CaMnBr5Cl (P1) by rVV10 -> volume 29.1 Å³ per atom
C2 N3 Nb6 O1 (Cm), +1.2% biaxial strain parallel to (001) by SevenNet-l3i5 (machine-learned potential) -> volume 12.0 Å³ per atom
Bi1 Cd1 F1 Sr1 (P4/nmm), uniaxial [110] strain of +2% by PBEsol -> volume 23.9 Å³ per atom
Al4 Mo1 Nb7 (I4/mmm) by PBEsol -> volume 16.6 Å³ per atom
gamma-Ge3N4 (Fd-3m) by MACE-MPA-0 (machine-learned potential) -> volume 10.3 Å³ per atom
Ta2 Ti1 W2 (C2/m) by r2SCAN+SOC -> volume 16.8 Å³ per atom
Cd1 Pb3 Sn2 Te6 (C2/m) by SG4 -> volume 31.2 Å³ per atom
CaNbB4 (P6/mmm) by SevenNet-0 (machine-learned potential) -> volume 10.4 Å³ per atom